Simulation summary

N12 predicts that Ir2PtNiSi4 (space group Amm2, #38) has a volume of 13.1 Å³/atom. r2SCAN gives Au8AgZn6 (space group R-3) a volume of 17.3 Å³/atom. PBEsol predicts that Mn4Co4SiGe3 (space group Pm, #6) has a volume of 12.1 Å³/atom. PET-OMat-S (machine-learned potential) gives La2PtAl6Si4 (space group R-3m, #166) a volume of 20.8 Å³/atom. r2SCAN gives Ba2SrAl2SnO9 (space group P-3m1, #164) a volume of 12.4 Å³/atom. rev-vdW-DF2 gives InB4P3Sb2 (space group Cm, #8) a volume of 16.8 Å³/atom. PET-MAD-S 1.6 (machine-learned potential) predicts that Zn2SiF8 (space group C2/m, #12) has a volume of 10.8 Å³/atom. SevenNet-l3i5 (machine-learned potential) gives IrNi3GeSi3 (space group R3, #146) a volume of 12.6 Å³/atom. vdW-DF3-opt1 gives Zr2TaS5Te (space group Cm) a volume of 22.5 Å³/atom. r2SCAN+rVV10 gives MnAgZn (space group P4/nmm, #129) a volume of 13.5 Å³/atom. PBEsol predicts that ZrSe2 (zirconium diselenide) (space group C2/m, #12) has a volume of 20.7 Å³/atom. SevenNet-0+D3(BJ) (machine-learned potential) predicts that Ga4AlBAs4Sb2 (space group Cm, #8) has a volume of 22.5 Å³/atom.